First-principles data

When NbCo4Al5 (P4/mmm) is calculated with LDA (remark: doubtful: it includes the strain energy of another functional's geometry), the ΔHf is -0.61 eV per atom.